Calculated properties

The (Al_Hf–V_O) defect complex in m-HfO2 (4-coordinate O site, mean O–Hf bond length 2.20 Å, spin-only moments 1 μB (charge 0) and 0 μB (charge -1), charge 0 in a higher-lying local minimum) was studied in DFT-r2SCAN (remark: such energies were too low in their lab check), where its vertical emission energy for radiative capture of an electron by the defect in charge state 0 equals 0.26 eV and its vertical electron photoionization energy of the defect in charge state -1 equals 2.14 eV.

The (C_i–O_i) defect complex in 4H-SiC in P6_3mc, no. 186 (spin magnetic moments of 1 and 0 μB in charge states +1 and 0, respectively) was studied in DD-r2SCAN (remark: such values missed their lab check), where its vertical emission energy for radiative capture of an electron by the defect in charge state +1 equals 0.66 eV, its vertical electron photoionization energy of the defect in charge state 0 equals 2.24 eV, its vertical optical emission energy, defect to valence band, charge 0 before capture equals 1.26 eV and its vertical photoionization energy for hole emission from charge state +1 equals 2.84 eV.